{"formula": "La₅YAu₄Li₂ intermetallic", "sg": "I4mm, tetragonal", "xc": "r²SCAN+SOC", "volume [Å³/atom]": 27.3}
{"formula": "zirconium tin oxide ZrSnO₄", "sg": "C2/m, monoclinic", "xc": "DFT (PBEsol)", "volume [Å³/atom]": 14.5}
{"formula": "HfZr2", "sg": "P6/mmm", "case": "-1.5% biaxial strain in the (0001) plane", "xc": "r²SCAN+SOC", "volume [Å³/atom]": 22.1}
{"formula": "MgScIrPb intermetallic", "sg": "F4̄3m, cubic", "xc": "DFT (PBEsol)", "volume [Å³/atom]": 18.2}
{"formula": "Ca2La4Sn2ON", "sg": "I4/mmm", "xc": "HSE06 hybrid DFT", "volume [Å³/atom]": 25.2}
{"formula": "Zr8Co2NiPd", "sg": "P422", "xc": "PET-OMat-S (machine-learned potential)", "volume [Å³/atom]": 18.9}
{"formula": "Ni₄SnSiO₈", "sg": "F4̄3m, cubic", "xc": "r2SCAN meta-GGA", "volume [Å³/atom]": 10.2}
{"formula": "cesium tin tribromide", "sg": "R3̄c, rhombohedral", "xc": "HSE06 hybrid DFT", "volume [Å³/atom]": 39.9}